DFT results

With PBEsol at r²SCAN's lattice, we obtain for a H interstitial adjacent to Si-site Sc in 4H-SiC (space group P6₃mc, No. 186) (4H host, defect with charge -2 and Cs point-group symmetry) a mean H–Si distance over 3 neighbors of the defect H atom in a 96-site cell with one k-point of 1.848 Å.